Simulation summary

When the removal of one surface atom as W(g) on tungsten (110) surface, bare before adsorption, with 4.7 × 10¹⁴ Br atoms/cm² adsorbed (A = 0.85 nm² per surface cell) is calculated with r2SCAN+rVV10 (remark: not checked against measurements; an upper bound), the removal energy at the easiest site found, with any ligands taken from the surface is 9.64 eV. When the removal of one surface atom as TiCl4(g) on (101)-oriented anatase-phase TiO2 with HCl adsorbed on its previously bare surface at an areal density of 7.8 nm⁻² (A = 1.16 nm² per surface cell) is calculated with rev-vdW-DF2//r2SCAN+rVV10 (remark: not checked against measurements; a rebuilt layer, which a real surface needn't reach; an upper bound), the removal energy at the easiest site found, with any ligands taken from the surface is 2.16 eV. When the removal of one surface atom as AlF3(g) on initially clean α-Al2O3(0001) after 1:2 replacement of oxygen by fluorine (10.2 O nm⁻² replaced) (A = 1.37 nm² per surface cell) is calculated with r2SCAN+rVV10 (remark: not checked against measurements; a rebuilt layer, which a real surface needn't reach; an upper bound), the removal energy at the easiest site found, with any ligands taken from the surface is 3.90 eV. We ran rev-vdW-DF2//r2SCAN+rVV10 on the removal of one surface atom as NH3(g) on H adsorbed on clean cubic TaN(100), coverage 10.4 nm⁻² (A = 0.77 nm² per surface cell) (remark: not checked against measurements; a rebuilt layer, which a real surface needn't reach; an upper bound; r2SCAN+rVV10's magnetism here may be an artefact; the slab may be too thin; the starting surface has a lower form) and found that its removal energy at the easiest site found, with any ligands taken from the surface is 2.80 eV.